{"formula": "Cu3Nb2O8", "sg": "P-1, #2", "case": "compare: mixture", "xc": "DFT (LDA)", "volume in LDA [Å³ per atom]": 10.96, "formation energy in LDA [eV per atom]": -1.896, "largest moment on an atom in LDA [μB]": 0.46}
{"formula": "Y3Fe2Si3", "sg": "Cmcm, #63", "case": "compare: mixture", "xc": "DFT (LDA)", "volume in LDA [Å³ per atom]": 17.25, "formation energy in LDA [eV per atom]": -0.739, "largest moment on an atom in LDA [μB]": 0.00}
{"formula": "CaCu6Ge2", "sg": "P4/mmm, #123", "case": "compare: mixture", "xc": "DFT (LDA)", "volume in LDA [Å³ per atom]": 13.94, "formation energy in LDA [eV per atom]": -0.193}
{"formula": "YTa2N4", "sg": "Cmcm, #63", "case": "compare: mixture", "xc": "DFT (LDA)", "volume in LDA [Å³ per atom]": 11.26, "formation energy in LDA [eV per atom]": -1.705}